Simulation summary

Q: What does r²SCAN with HSE06 band edges give for vanadium incorporated on the Ti sublattice in cubic strontium titanium trioxide (dopant-favourable growth limit, (Δμ_V, Δμ_Ti) = (-0.24, -2.32) eV with respect to the elements) (remark: not checked against measurements)?
A: The defect formation energy at the valence band maximum (q = +1) is -2.16 eV, the defect formation energy at the valence band maximum (q = 0) is 0.08 eV, the defect formation energy at the valence band maximum (q = -1) is 2.74 eV, the defect formation energy at the valence band maximum (q = -2) is 5.61 eV and the formation energy (EF = Eg/2) is -0.50 eV.

Task: estimate the r²SCAN with HSE06 band edges + a polaron self-interaction correction result for Li incorporated on the Sc sublattice in cubic scandium sesquioxide (at the 8a Wyckoff position, CN = 6 (O), d_avg = 2.12 Å, growth conditions most favourable for incorporation, Δμ(Li) = -2.8 eV, Δμ(Sc) = -8.01 eV, zero = pure element) (remark: not checked against measurements).
Answer: defect formation energy at the valence band maximum (q = -1) 4.85 eV

Task: estimate the r²SCAN+rVV10 with HSE06 band edges result for Mg incorporated on the Al sublattice in ordered AlSb0.5As0.5 (P-4m2, tetragonal) (alloy with ordered site occupancies, growth conditions best suited to forming the defect, μ_Mg − μ_Mg(elemental) = -0.82 eV, μ_Al − μ_Al(elemental) = -0.48 eV) (remark: not checked against measurements).
Answer: defect formation energy at the valence band maximum (q = -1) 1.24 eV and formation energy (EF = Eg/2) 0.57 eV

Q: What does r²SCAN with HSE06 band edges + a polaron self-interaction correction give for As on S's site in Zn4SeS3 (P-43m) (an ordered alloy, in the growth that favours it most, with chemical potentials relative to the elements of -0.22 eV for As and -1.75 eV for S) (remark: not checked against measurements)?
A: The defect formation energy at the valence band maximum (q = 0) is 1.09 eV.

Task: estimate the r²SCAN with HSE06 band edges result for Rh on Dy's site in Dy2O3 (Ia-3) (on the 8a site with 6 O neighbours at a mean 2.28 Å, in the growth that favours it most, with chemical potentials relative to the elements of 0 eV for Rh and -6.89 eV for Dy) (remark: the guest's 4f shell is frozen; not checked against measurements).
Answer: defect formation energy at the valence band maximum (q = +3) -2.44 eV, defect formation energy at the valence band maximum (q = +2) -1.90 eV, defect formation energy at the valence band maximum (q = +1) -0.64 eV, defect formation energy at the valence band maximum (q = 0) 1.33 eV, defect formation energy at the valence band maximum (q = -1) 5.18 eV and defect formation energy at the valence band maximum (q = -2) 9.29 eV

Task: estimate the r²SCAN+rVV10 with HSE06 band edges result for Fe incorporated on the Al sublattice in ordered AlSb0.75As0.25 (P-43m, cubic) (alloy with ordered site occupancies, growth conditions best suited to forming the defect, μ_Fe − μ_Fe(elemental) = -0.1 eV, μ_Al − μ_Al(elemental) = -0.48 eV) (remark: not checked against measurements).
Answer: defect formation energy at the valence band maximum (q = +2) 2.04 eV, defect formation energy at the valence band maximum (q = 0) 1.46 eV, defect formation energy at the valence band maximum (q = -1) 2.28 eV, defect formation energy at the valence band maximum (q = -2) 4.08 eV and formation energy (EF = Eg/2) 1.46 eV

Q: What does r²SCAN+rVV10 with HSE06 band edges give for As incorporated on the Se sublattice in paraguanajuatite (dibismuth triselenide) (Wyckoff position 6c, coordinated by 3 Bi at an average distance of 2.85 Å, most favourable growth conditions, Δμ_As = 0 eV and Δμ_Se = -0.67 eV relative to the elemental phases) (remark: an unsure finite-size correction; not checked against measurements)?
A: The defect formation energy at the valence band maximum (q = +5) is 0.23 eV.

Task: estimate the r²SCAN with HSE06 band edges result for Rh incorporated on the Ta sublattice in Ta3N5 (tritantalum pentanitride) (Cmcm, orthorhombic) (8f site, CN = 6 (N), mean bond length 2.09 Å, elemental-referenced Δμ_Rh = -0.3 eV and Δμ_Ta = -1.68 eV) (remark: not checked against measurements).
Answer: defect formation energy at the valence band maximum (q = -2) 7.72 eV and defect formation energy at the valence band maximum (q = -4) 13.11 eV

Task: estimate the r²SCAN with HSE06 band edges + a polaron self-interaction correction result for Ca incorporated on the Y sublattice in trigonal yttrium oxide fluoride (dopant-favourable growth limit, (Δμ_Ca, Δμ_Y) = (-5.71, -8.04) eV with respect to the elements) (remark: not checked against measurements).
Answer: defect formation energy at the valence band maximum (q = 0) 1.56 eV

Q: What does r²SCAN with HSE06 band edges + a polaron self-interaction correction give for Pb on Y's site in YAG (Y3Al5O12) (Ia-3d) (in the growth that favours it most, with chemical potentials relative to the elements of -1.39 eV for Pb and -8.43 eV for Y) (remark: not checked against measurements)?
A: The defect formation energy at the valence band maximum (q = 0) is 1.19 eV.

Q: What does r²SCAN with HSE06 band edges give for an interstitial F atom in cubic lanthanum sesquioxide (under the most favourable growth conditions for the dopant, Δμ_F = -3.83 eV relative to the elemental phase) (remark: a lower state may be missing; the guest may have taken a host atom's site; not checked against measurements)?
A: The defect formation energy at the valence band maximum (q = +1) is 0.03 eV.

Q: What does r²SCAN with HSE06 band edges give for Ag on C's site in Si2CN4 (Aea2) (with chemical potentials relative to the elements of 0 eV for Ag and 0 eV for C) (remark: the host itself is unstable; the chemical potentials are unsure; not converged with the cell's size; not checked against measurements)?
A: The defect formation energy at the valence band maximum (q = +1) is 5.85 eV, the defect formation energy at the valence band maximum (q = 0) is 7.09 eV and the defect formation energy at the valence band maximum (q = -1) is 9.23 eV.

Q: What does DFT-HSE06 give for Ta on Mg's site in Mg3CdTe4 (P-43m) (an ordered alloy, with the pure elements as reservoirs) (remark: a hybrid suits this metal reservoir poorly; not checked against measurements)?
A: The defect formation energy at the valence band maximum (q = -1) is 6.99 eV.

Task: estimate the r²SCAN with HSE06 band edges result for W incorporated on the Zn sublattice in ordered Mg0.25Zn0.75Se (P-43m, cubic) (alloy with ordered site occupancies, growth conditions best suited to forming the defect, μ_W − μ_W(elemental) = 0 eV, μ_Zn − μ_Zn(elemental) = -0.79 eV) (remark: not checked against measurements).
Answer: defect formation energy at the valence band maximum (q = +2) 0.64 eV, defect formation energy at the valence band maximum (q = +1) 2.01 eV, defect formation energy at the valence band maximum (q = -1) 6.74 eV, defect formation energy at the valence band maximum (q = -2) 9.76 eV and formation energy (EF = Eg/2) 3.27 eV

Q: What does r²SCAN+rVV10 with HSE06 band edges give for I incorporated on the Te sublattice in 2H-molybdenum(IV) telluride (P6_3/mmc, hexagonal) (dopant-favourable growth limit, (Δμ_I, Δμ_Te) = (-1.06, -0.35) eV with respect to the elements) (remark: the defect may not keep this charge in a larger cell; not checked against measurements)?
A: The defect formation energy at the valence band maximum (q = -3) is 6.35 eV.

Q: What does DFT-HSE06 give for Ba incorporated on the Ga sublattice in ordered Ga0.875Al0.125As (F-43m, cubic) (ordered alloy, Wyckoff 24g, coordinated by 4 As at an average 2.46 Å, chemical potentials set to the elemental phases (all Δμ = 0)) (remark: not converged with the cell's size; not checked against measurements)?
A: The defect formation energy at the valence band maximum (q = +1) is 1.34 eV.